Computed values

Within RPBE//rev-vdW-DF2, the loss of one F atom from adsorbed RuOF4 to the Ru(0001) surface, leaving RuOF3* and F* is found to have a forward barrier E_a,fwd, referenced to the adsorbed reactant of 0.14 eV and an apparent activation barrier, referenced to the gas-phase reactant of -2.84 eV.